Simulation summary

tetragonal TiCuAg (P4/nmm, No. 129) by DFT (r2SCAN) → resistivity times mean free path along worst axis 29.8 ×10⁻¹⁶ Ω m²
tetragonal Ni7SnAs2 (I4/mmm, No. 139) by DFT (r2SCAN) → resistivity times mean free path along worst axis 27.5 ×10⁻¹⁶ Ω m²
orthorhombic FeCoGe4 (Cmmm, No. 65) by DFT (r2SCAN) → resistivity times mean free path along worst axis 45.3 ×10⁻¹⁶ Ω m², spin polarisation of current 99 %
MoCoNi4 (C2/m) by DFT (r2SCAN) → resistivity times mean free path along worst axis 20.8 ×10⁻¹⁶ Ω m², spin polarisation of current -14 %
monoclinic YPtAl3 (P21/m, No. 11) by DFT (r2SCAN) → resistivity times mean free path along worst axis 31.2 ×10⁻¹⁶ Ω m²
La2CoGa4Sn2 (I4/mmm) by DFT (r2SCAN) → resistivity times mean free path along worst axis 27.5 ×10⁻¹⁶ Ω m²
orthorhombic Y3VB7 (Cmcm, No. 63) by DFT (r2SCAN) → resistivity times mean free path along worst axis 46.3 ×10⁻¹⁶ Ω m², spin polarisation of current 5 %
trigonal Hf2NiPd3Al2 (P3m1, No. 156) by DFT (r2SCAN) → resistivity times mean free path along worst axis 21.2 ×10⁻¹⁶ Ω m²
tetragonal MgNiRuP2 (I-4m2, No. 119) by DFT (r2SCAN) → resistivity times mean free path along worst axis 31.6 ×10⁻¹⁶ Ω m²
monoclinic Y3Fe4Ge4 (C2/m, No. 12) by DFT (r2SCAN) → resistivity times mean free path along worst axis 65.0 ×10⁻¹⁶ Ω m²
orthorhombic Ba3PdAu3 (Imm2, No. 44) by DFT (r2SCAN) → resistivity times mean free path along worst axis 33.2 ×10⁻¹⁶ Ω m²
EuSb2F12 (C2) by r2SCAN+rVV10 → resistivity times mean free path along worst axis 326 ×10⁻¹⁶ Ω m², spin polarisation of current -6 %
monoclinic Mg2HfTa3N6 (C2/m, No. 12) by DFT (r2SCAN) → resistivity times mean free path along worst axis 31.5 ×10⁻¹⁶ Ω m²
tetragonal MnPd4Au4 (I4/mmm, No. 139) by DFT (r2SCAN) → resistivity times mean free path along worst axis 12.9 ×10⁻¹⁶ Ω m², spin polarisation of current 17 %
Sc4GaAlO (Cmcm) by DFT (r2SCAN) → resistivity times mean free path along worst axis 106 ×10⁻¹⁶ Ω m²
tetragonal PtB (platinum monoboride) (I4/mmm, No. 139) by DFT (r2SCAN) → resistivity times mean free path along worst axis 56.0 ×10⁻¹⁶ Ω m²